Calculated properties

[RPBE//rev-vdW-DF2] SiBrCH3 adsorbed on Si-terminated TiSi(210) (axes b < c < a) (remark: the same calculation in rev-vdW-DF2 missed its lab check): formation energy referenced to gas-phase CH₄, SiH₄, HBr and H₂ = -0.61 eV
[HSE06 hybrid DFT] rutile TiO2 (P42/mnm), interstitial H, charge 0, spin 1/2, about C1 symmetry, nucleus: H with 1 O at 0.98 Å and 1 Ti at 2.39 Å, part of the defect, 2.5 Å from the atom with the most spin: ¹H isotropic hyperfine coupling constant = -0.12 MHz, electron–nuclear dipolar coupling A_dip of ¹H (A∥ = A_iso + 2A_dip) = 3.73 MHz, spin density integrated over the atom's Voronoi cell = 0.002 electrons
[DFT (PBEsol)] W on the Ti site at the (131) twin boundary in C54 TiSi₂, boundary solute density of one atom per 0.73 nm², a, b and c assigned from shortest to longest axis (remark: not checked against measurements): Rice-Wang ΔW_sep per solute, no solute migration to a better surface site after cleavage (< 0 embrittling) = 0.64 eV
[DFT (PBEsol)] vacancy-compensated Pb-doped Pca2₁ ZrO₂, Pb on 9.38% of cation sites and vacancies on 4.69% of O sites, zero stress, single Zr₂₉Pb₃O₆₁ SQS, single domain, axis 1 ∥ long axis, axis 3 ∥ P (fluorite reference) (remark: not checked against measurements): piezoelectric constant e33 = -1.84 C/m², piezoelectric constant e31 = -1.64 C/m², piezoelectric constant e32 = -2.69 C/m², piezoelectric constant e15 = -0.27 C/m², piezoelectric constant e24 = 0.66 C/m²
[DFT (PBEsol)] H-terminated Si(100)-(2×1) (one H per dimer atom), band of the rock of CH3 bonded to Si (mixed with the antisymmetric Si-C stretch of CH3 bonded to Si; the 3rd highest in wavenumber of 3 such; 3 modes per cell) at the reacting site after the step Si-H* + SiMe3(NMe2) → Si-SiMe3* + HNMe2, A_cell = 1.2 nm² (remark: the product may have lower forms): ω_harm (intensity-weighted mean) = 669 1/cm
[PBE0-D3(BJ)//ωB97X-D3(BJ)] SbCl⁺ + O + 2e⁻ channel in electron ionization of gaseous SbOCl (remark: not checked against measurements): thermochemical onset at 0 K = 12.69 eV
[r2SCAN+rVV10] wurtzite-structure ZnO with 33.3% of its cation sites occupied by Mg, (0001) growth plane, +3% biaxial strain, disorder represented by a single quasi-random Zn₃₂Mg₁₆O₄₈ supercell (remark: not checked against measurements): piezoelectric coupling coefficient k_t^2 = 33.8 %
[harmonic transition-state theory on rev-vdW-DF2] AlH(CH₃)₂Cl* fragmentation step giving AlH(CH₃)Cl* + CH₃* on a RhAl(110) slab with an Al/Rh mixed termination (remark: this method missed its lab check on barriers; a bond is so stretched that an adsorbate may be little more than its pieces; only an estimate, as no saddle converged): 200 °C forward rate constant, log10(k/s⁻¹) = 12.9, 300 °C forward rate constant, log10(k/s⁻¹) = 12.9, 400 °C forward rate constant, log10(k/s⁻¹) = 12.8